DFT results

Neutral Ir on the Fe site (Ir_{Fe}) in tetragonal Al2Ir2Fe2MnTi [P-4m2] (32-atom cell, from the pure elements) was studied in GGA-PBEsol, where its formation energy equals -0.6 eV. A neutral Ga vacancy in Ni2GaGeO6 [R3] (40-atom cell, from the pure elements) was studied in HSE06 hybrid DFT (remark: doubtful: it includes the strain energy of another functional's geometry), where its formation energy equals 6.9 eV. Within GGA-PBEsol, neutral Sn on the Pt site (Sn_{Pt}) (5-fold site) in tetragonal Ba2Pt3AgSn4 intermetallic [P-4m2] (30-atom cell, from the pure elements) is found to have a formation energy of 1.1 eV. Within HSE06 hybrid DFT, the neutral In self-interstitial (In_{i}) in orthorhombic GaInBP3 [Imm2] (30-atom cell, from the pure elements) (remark: doubtful: it includes the strain energy of another functional's geometry) is found to have a formation energy of 1.8 eV. Within HSE06 hybrid DFT, a neutral Ca vacancy (V_{Ca}) (8-fold site) in orthorhombic Ca5Ga2Al intermetallic [Fmmm] (32-atom cell, from the pure elements) (remark: doubtful: it includes the strain energy of another functional's geometry) is found to have a formation energy of 2.2 eV. Within GGA-PBEsol, neutral Ti on the Al site (Ti_{Al}) in rhombohedral Ti3Mo3Al2 intermetallic [R32] (32-atom cell, from the pure elements) is found to have a formation energy of 0.7 eV. Within HSE06 hybrid DFT, a neutral Si vacancy (V_{Si}) (next to 5 Ni, 2 Ru and 6 Si) in rhombohedral ruthenium nickel silicide RuNi3Si4 [R3] (32-atom cell, from the pure elements) (remark: doubtful: it includes the strain energy of another functional's geometry) is found to have a formation energy of 0.7 eV. Within r2SCAN+D3(BJ)-ATM, neutral Zn on the Hg site (Zn_{Hg}) (next to 2 S and 2 Te) in monoclinic Zn2Hg2STe3 [Cm] (32-atom cell, from the pure elements) (remark: doubtful: it includes the strain energy of another functional's geometry) is found to have a formation energy of -0.8 eV. Within r2SCAN+SOC, a neutral H interstitial defect (H_{i}) in padmaite (BiPdSe) (24-atom cell, from the pure elements) (remark: doubtful: it includes the strain energy of another functional's geometry) is found to have a formation energy of 0.8 eV. Within GGA-PBEsol, a neutral Co vacancy (Vac_{Co}) in cubic HfVCo4 intermetallic [F-43m] (24-atom cell, from the pure elements) is found to have a formation energy of 2.0 eV. A neutral Cu vacancy (V_{Cu}) (site 2 of 2) in tetragonal WPd5Cu4 intermetallic [P4/mmm] (40-atom cell, from the pure elements) was studied in SevenNet-l3i5 (machine-learned potential), where its formation energy equals 1.2 eV. Within SG4, a neutral Mo vacancy (V_{Mo}) (site 5 of 5) in tetragonal TaWMo5 intermetallic [I4mm] (35-atom cell, from the pure elements) (remark: doubtful: it includes the strain energy of another functional's geometry) is found to have a formation energy of 3.9 eV. Neutral Ti on the Nb site (Ti_{Nb}) (next to 8 Nb) in tetragonal TiTa2Nb5 intermetallic [I4/mmm] (32-atom cell, from the pure elements) was studied in r2SCAN meta-GGA, where its formation energy equals 0.2 eV. Within r2SCAN+SOC, the neutral C self-interstitial (C_{i}) in trigonal SnGe14C [P3m1] (48-atom cell, from the pure elements) (remark: doubtful: it includes the strain energy of another functional's geometry) is found to have a formation energy of -0.1 eV. A neutral Sn vacancy (V_{Sn}) (site 2 of 3) in tetragonal Ca2CoSn8 intermetallic [P4/mmm] (33-atom cell, from the pure elements) was studied in AM05 (remark: doubtful: it includes the strain energy of another functional's geometry), where its formation energy equals 0.9 eV. Within DFT-LDA, neutral Ga on the Al site (Ga_{Al}) (site 5 of 6) in rhombohedral Al6GaN3P4 [R3m] (42-atom cell, from the pure elements) (remark: doubtful: it includes the strain energy of another functional's geometry) is found to have a formation energy of 0.5 eV.